DFT results

## gas-phase protonolysis TS for HfI4 + (CH3)2NNH2 → Hf(CH3N(CH3)NH)I3 + HI, reaction step 2 of 2 on the singlet potential energy surface
ωB97X-D3(BJ) results
Hf-I distance (bond that the reaction breaks): 4.72 Å
Hf-I Mayer bond order (bond that the reaction breaks): 0.03
H-N distance (bond that the reaction breaks): 1.44 Å
H-N Mayer bond order (bond that the reaction breaks): 0.25
Hf-N distance (bond that the reaction forms): 2.11 Å
Hf-N Mayer bond order (bond that the reaction forms): 1.29